* SiO2-covered Si(110), Si atom (bonded to 4 O at 1.60 to 1.63 Å; 5.1 Å into the amorphous SiO2 from the interface) in a stack: r2SCAN ΔSCF on HSE06 geometries (remark: atoms' shifts narrowly missed their lab check; one small model of the interface; the frozen core made Si's shifts 12% too large in test molecules; includes this model's interface dipole) Si 2p binding energy shift relative to the average inside the Si layer 4.18 eV
* amorphous InGaZnO4 with an amorphous SiO2 overlayer, Si atom (bonded to 4 O at 1.59 to 1.64 Å; 0.3 Å into the amorphous InGaZnO4 from the interface) in a stack: HSE06 ΔSCF (remark: atoms' shifts narrowly missed their lab check; one small model of the interface; the frozen core made Si's shifts 12% too large in test molecules; includes this model's interface dipole) Si 2p CLS vs. mean BE inside a-SiO2 -1.67 eV
* alpha-quartz silica, C_O defect, charge -2, atom: Si with 3 O at 1.63 to 1.65 Å and 1 C at 1.78 Å, part of the defect: r2SCAN ΔSCF (remark: such values missed their lab check; the frozen core may make Si's shifts 10 to 20% too large) change in silicon 2p binding energy from its perfect-crystal value -3.04 eV, Si 2p BE shift due to initial-state effects, relative to the perfect lattice -2.63 eV, screening contribution to the Si 2p binding-energy shift with respect to the pristine crystal -0.41 eV
* cubic gallium arsenide, nearest-neighbor O_As–Si_Ga pair, charge +2, atom: Si with 1 O at 1.63 Å and 3 As at 2.40 to 2.48 Å, part of the defect: HSE06 ΔSCF on r2SCAN geometries (remark: such values missed their lab check; one k-point can split like atoms by about 0.3 eV; the frozen core may make Si's shifts 10 to 20% too large) Si 2p XPS chemical shift vs. Si on the Ga site (q = +1) 0.55 eV
* HfO2/SiO2 on Si(110), Si atom (bonded to 4 Si at 2.35 to 2.38 Å; 2.6 Å into the Si from the Si/SiO2 interface at the channel's lower face) in a stack: HSE06 ΔSCF (remark: atoms' shifts narrowly missed their lab check; one small model of the interface; the frozen core made Si's shifts 12% too large in test molecules) Si 2p binding energy shift relative to the average inside the Si layer -0.01 eV
* Si3N4-covered Si(001), Si atom (bonded to 4 N at 1.66 to 1.78 Å; 3.4 Å into the amorphous Si3N4 from the interface) in a stack: HSE06 ΔSCF (remark: atoms' shifts narrowly missed their lab check; one small model of the interface; the frozen core made Si's shifts 12% too large in test molecules; includes this model's interface dipole) Si 2p binding energy shift relative to the average inside the Si layer 2.11 eV
* SiO2 on the polar faces of 4H-SiC, Si atom (bonded to 3 C at 1.88 to 1.89 Å and 1 Si at 2.15 Å; bonded to the added Si; 5.7 Å into the 4H-SiC from the interface at the Si face (0001) of 4H-SiC) at Si on C's site (charge 0; 6.4 Å into the 4H-SiC from the interface at the Si face (0001) of 4H-SiC) in a stack: PBEsol ΔSCF on HSE06 geometries (remark: atoms' shifts narrowly missed their lab check; one small model of the interface; the frozen core made Si's shifts 12% too large in test molecules) Si 2p XPS chemical shift from the mean binding energy in the defect-free 4H-SiC interior -0.63 eV, initial-state (IS) core-level shift ΔEIS of Si 2p, with the mean binding energy inside defect-free 4H-SiC taken as zero -0.48 eV, Si 2p binding energy shift due to final-state effects, relative to the average inside the 4H-SiC with the defect absent -0.15 eV
* slab of GaN with SiO2-covered polar faces, Si atom (bonded to 4 O at 1.58 to 1.66 Å; 4.4 Å from the defect's centre; 2.4 Å into the amorphous SiO2 from the interface at the N face (000-1) of GaN) at interstitial H (charge -1; 4.0 Å into the amorphous SiO2 from the interface at the N face (000-1) of GaN) in a stack: r2SCAN ΔSCF on HSE06 geometries (remark: atoms' shifts narrowly missed their lab check; one small model of the interface; atoms move off their sites; the frozen core made Si's shifts 12% too large in test molecules; not converged with the cell's size) Si 2p core-level shift relative to the same atom in the defect-free structure -0.41 eV
* slab of GaN with Si3N4-covered polar faces, Si atom (bonded to 2 N at 1.75 to 1.82 Å and 2 Si at 2.30 to 2.47 Å; 0.8 Å from the defect's centre; 3.9 Å into the amorphous Si3N4 from the interface at the Ga face (0001) of GaN) at an N vacancy (charge -1; 3.7 Å into the amorphous Si3N4 from the interface at the Ga face (0001) of GaN) in a stack: PBEsol ΔSCF on HSE06 geometries (remark: atoms' shifts narrowly missed their lab check; one small model of the interface; includes a wider rearrangement of the stack; atoms move off their sites; the frozen core made Si's shifts 12% too large in test molecules) Si 2p XPS peak shift toward higher binding energy from the average position inside the amorphous Si3N4 before the defect is introduced -2.04 eV, initial-state contribution to the Si 2p core-level shift relative to the mean line position inside defect-free amorphous Si3N4 -1.46 eV, total minus initial-state Si 2p BE shift, both measured from the mean line inside the amorphous Si3N4 with the defect absent -0.58 eV
* diamond cubic silicon (Fd-3m), nearest-neighbor Li_i–O_i pair, charge +1, atom: Si with 1 O at 1.65 Å, 3 Si at 2.32 to 2.36 Å and 1 Li at 2.55 Å, 1.7 Å from the defect: r2SCAN ΔSCF (remark: such values missed their lab check; one k-point can split like atoms by about 0.3 eV; the frozen core may make Si's shifts 10 to 20% too large) change in silicon 2p binding energy from its perfect-crystal value 1.12 eV, Si 2p BE shift due to initial-state effects, relative to the perfect lattice 0.85 eV, screening contribution to the Si 2p binding-energy shift with respect to the pristine crystal 0.27 eV
* SiO2/Si0.5Ge0.5(001) stack with the Si0.5Ge0.5 coherently strained to silicon, Si atom (bonded to 2 O at 1.64 to 1.65 Å and 2 Si at 2.31 to 2.33 Å; 0.9 Å into the Si0.5Ge0.5 from the interface) in a stack: PBEsol ΔSCF on HSE06 geometries (remark: atoms' shifts narrowly missed their lab check; one small model of the interface; the alloy is an ordered stand-in; the frozen core made Si's shifts 12% too large in test molecules) ΔBE(Si 2p) vs. the Si0.5Ge0.5 interior mean 1.45 eV, initial-state contribution to the Si 2p core-level shift relative to the mean line inside the Si0.5Ge0.5 0.73 eV, screening contribution to the Si 2p binding energy shift relative to the average in the Si0.5Ge0.5 interior 0.72 eV
* Si4O5N2 on Si(001), Si atom (bonded to 2 O at 1.62 to 1.64 Å, 1 N at 1.72 Å and 1 Si at 2.32 Å; 0.9 Å into the amorphous Si4O5N2 from the interface) in a stack: PBEsol ΔSCF on HSE06 geometries (remark: atoms' shifts narrowly missed their lab check; one small model of the interface; the frozen core made Si's shifts 12% too large in test molecules; includes this model's interface dipole) Si 2p binding energy shift relative to the average inside the Si layer 1.73 eV, initial-state contribution to the Si 2p core-level shift relative to the mean line inside the Si 0.56 eV, final-state (relaxation) component of the Si 2p chemical shift referenced to the mean peak position inside the silicon 1.17 eV